Computed values

Crystal & Symmetry & Case & Functional & Result \\
\hline
Ca2Pd2Bi & C2/c & (010) surface, 11.3 Å film & r2SCAN+SOC & surface formation energy 0.76 J/m2 \\
rhombohedral barium uranium silver sulfide (Ba₃UAgS₆) & R3̄c, #167 & Zn dopant on an Ag site, 1 of 4 replaced & r2SCAN meta-GGA & calculated HOMO-LUMO gap 0.000 eV \\